First-principles data

Q: What does HSE03 give for the (110) surface of chalcopyrite CuInS2 (I-42d) (7.8 Å film)?
A: The calculated lowest direct band-gap energy E_dir is 1.553 eV.
Experiment gives bulk CuInS2 (tetragonal, I-42d) a band gap of 1.5 eV (direct).

Task: estimate the GGA-PBEsol result for a magnesium-on-lithium substitution (Mg_Li) in LiAl (No. 166) (doped with 12.5% magnesium and biaxially strained by +2% in the (111) plane) (remark: doubtful: differences from other cells or methods may come from unequal k-meshes, smearings or other settings).
Answer: mean density of states in a window of roughly ±0.4 eV centred on E_F 0.262 states/eV per atom

Task: estimate the LDA result for a niobium-on-vanadium substitution (Nb_V) in tetragonal rutile VO2 (1 in every 8 substituted).
Answer: ΔE_sub -0.99 eV

Q: What does MACE-MPA-0 (machine-learned potential) give for Co4Cu3 (No. 156)?
A: The incompressibility is 163 GPa.

Q: What does GGA-PBE give for the (100) surface of rammelsbergite (NiAs2) (Pnnm) (7.0 Å film)?
A: The mean density of states in a window of roughly ±0.2 eV centred on E_F is 0.513 states/eV per atom.

Q: What does GGA-PBEsol give for a (010)-oriented Ge7C surface (No. 8) (3.8 Å slab)?
A: The mean distance to the closest neighbouring atom is 2.160 Å, the film thickness (nucleus to nucleus) is 3.380 Å and the minimum distance between any two atoms is 1.880 Å.

Task: estimate the r²SCAN result for a scandium-on-tantalum substitution (Sc_Ta) in TaMoCo6 (No. 123) (1 in every 4 substituted).
Answer: mean density of states in a window of roughly ±0.4 eV centred on E_F 0.817 states/eV per atom

Q: What does LAK give for a (11-20)-oriented Hg2SSe surface (No. 156) (8.5 Å slab) (remark: doubtful: it includes the strain energy of another functional's geometry)?
A: The surface energy γ is 0.17 J m-2.

Task: estimate the SCAN result for a tungsten-on-molybdenum substitution (W_Mo) (next to 1 Mo, 4 Si, 6 Ta and 4 Zr) in Zr3Ta3Mo2Si4 (No. 38) (1 in every 4 substituted) (remark: doubtful: it includes the strain energy of another functional's geometry).
Answer: ΔE_sub 0.30 eV

Q: What does LDA give for a boron-on-carbon substitution (B_C) (site 1 of 3) in Si2CGe (No. 8) (B doping level: 16.7%)?
A: The mean density of states in a window of roughly ±0.4 eV centred on E_F is 0.122 states/eV per atom.

Task: estimate the GGA-PBE result for a (11-20)-oriented GaAlAsBi surface (No. 160) (8.6 Å slab).
Answer: mean distance to the closest neighbouring atom 2.557 Å, film thickness (nucleus to nucleus) 7.599 Å and minimum distance between any two atoms 2.468 Å

Q: What does r²SCAN give for a (010)-oriented HfTiS4 surface (No. 7) (6.2 Å slab)?
A: The VBM depth below vacuum is 6.90 eV.

Task: estimate the GGA-PBE result for a neutral Li vacancy in Li2IrReO6 (R-3) (40-atom cell, from the pure elements).
Answer: defect formation energy 3.17 eV

Q: What does GGA-PBE give for a neutral calcium vacancy (V_Ca) in cotunnite-type CaF2 (24-site supercell)?
A: The total spin magnetic moment of the cell is 2 μ_B and the maximum local spin moment is 0.264 μ_B.

Q: What does SCAN give for CaAl2Ga2O7 (No. 2) (remark: doubtful)?
A: The harmonic mean of the directional hole effective masses is 1.795 mₑ.

Q: What does GGA-PBEsol give for GeSiN2O (No. 8)?
A: The enthalpy of formation is -1.14 eV per atom.